With HSE03, we obtain for the (100) face of tetragonal InAl2As2Sb in #119 (slab thickness = 6.3 Å) an E_vac − E_CBM of 4.72 eV.
With DFT-PBEsol, we obtain for the (010) face of orthorhombic tungsten vanadium oxide (WVO4) in #60 (slab thickness = 5.5 Å) (remark: not the ground state) a γ_surf of 1.46 J m⁻².
With r2SCAN+SOC, we obtain for a Zn dopant on a Cd site in orthorhombic beryllium cadmium oxide (BeCd2O3) in #36 (1 in every 16 substituted) (remark: doubtful: it includes the strain energy of another functional's geometry) a ΔE_sub of -0.70 eV.
With hybrid DFT (HSE06), we obtain for a neutral B vacancy (site 2 of 3) in orthorhombic uranium ruthenium boride (URuB4) in #65 (24-atom host supercell, chemical potentials taken from the elemental phases) (remark: doubtful: it includes the strain energy of another functional's geometry) a formation enthalpy of 0.59 eV.
Calculations on As substituting for Si in Y4SiPTe2 in P2/m (1 in 4) with DFT (LDA) (remark: doubtful: it includes the strain energy of another functional's geometry) yield a ΔE_sub of -1.75 eV.
Calculations on the (11-20) face of rhombohedral intermetallic PtPdNi2 in #166 (slab thickness = 4.0 Å) with hybrid DFT (HSE06) (remark: doubtful: the cells may be in different spin or electronic states, so their differences needn't come from the stated change) yield a magnetic moment of 0.82 μB/atom.
With DFT-PBEsol, we obtain for ZrTiCu2Si4 in P4mm a D(E) averaged from about 0.4 eV below to about 0.4 eV above E_F of 0.403 states/eV per atom.
Calculations on the (010) face of monoclinic SnGe2SeTe2 in #8 (slab thickness = 4.2 Å) with LAK (remark: doubtful: it includes the strain energy of another functional's geometry) yield a γ_surf of 0.04 J m⁻².